We ran TASK on r2SCAN geometries on F-43m ZnTe containing 5.6×10²⁰ cm⁻³ of Ga_Zn defects (3.12% of Zn sites) (without spin-orbit coupling, r2SCAN+rVV10 cell size and shape kept as before doping, periodically spaced neutral dopants) (remark: not checked against measurements) and found that its theoretical mean energy of the minority-spin Ga s level in the gap (above the valence band edge) is 2.45 eV, its theoretical bottom of the minority-spin Ga s level in the gap (above the valence band edge) is 2.15 eV, its theoretical top of the minority-spin Ga s level in the gap (above the valence band edge) is 2.54 eV, its filling of the minority-spin Ga s level in the gap is 0.0 % and its share on Ga of the minority-spin Ga s level in the gap is 34 %.